Calculated properties

Ziman's formula (on r2SCAN's electron-phonon coupling, with PBEsol's spin-orbit correction) predicts that hexagonal Mg<sub>2</sub>HfB<sub>6</sub> (P6/mmm) (spin-orbit: if heavy) has a temperature coefficient of the phonon-limited resistivity at 300 K (r2SCAN, with any spin-orbit correction) of 0.582 % per K. Ziman's formula (on r2SCAN's electron-phonon coupling, with PBEsol's spin-orbit correction) predicts that hexagonal Rh<sub>3</sub>GaBi<sub>2</sub> (P-62m) (spin-orbit: if heavy) has a temperature coefficient of the phonon-limited resistivity at 300 K (r2SCAN, with any spin-orbit correction) of 0.346 % per K. Ziman's formula (on r2SCAN's electron-phonon coupling, with PBEsol's spin-orbit correction) predicts that rhombohedral Ra<sub>2</sub>N (R-3m) (spin-orbit: if heavy) has a temperature coefficient of the phonon-limited resistivity at 300 K (r2SCAN, with any spin-orbit correction) of 0.365 % per K. Ziman's formula (on r2SCAN's electron-phonon coupling, with PBEsol's spin-orbit correction) predicts that TlHf3N (Cmcm) (spin-orbit: if heavy) has a temperature coefficient of the phonon-limited resistivity at 300 K (r2SCAN, with any spin-orbit correction) of 0.364 % per K. Ziman's formula (on r2SCAN's electron-phonon coupling, with PBEsol's spin-orbit correction) gives orthorhombic Hf<sub>2</sub>ZrB<sub>4</sub> (Immm) (spin-orbit: if heavy) a temperature coefficient of the phonon-limited resistivity at 300 K (r2SCAN, with any spin-orbit correction) of 0.448 % per K. Ziman's formula (on r2SCAN's electron-phonon coupling, with PBEsol's spin-orbit correction) gives rhombohedral CdInTe<sub>2</sub> (R-3m) (spin-orbit: if heavy) a temperature coefficient of the phonon-limited resistivity at 300 K (r2SCAN, with any spin-orbit correction) of 0.341 % per K. Ziman's formula (on r2SCAN's electron-phonon coupling, with PBEsol's spin-orbit correction) predicts that hexagonal Ta<sub>3</sub>As<sub>2</sub>Se (P-62m) (spin-orbit: if heavy) has a temperature coefficient of the phonon-limited resistivity at 300 K (r2SCAN, with any spin-orbit correction) of 0.361 % per K. Ziman's formula (on r2SCAN's electron-phonon coupling, with PBEsol's spin-orbit correction) predicts that orthorhombic RbTi<sub>4</sub>Ge<sub>4</sub>Te<sub>4</sub> (Cmmm) (spin-orbit: if heavy) has a temperature coefficient of the phonon-limited resistivity at 300 K (r2SCAN, with any spin-orbit correction) of 0.378 % per K.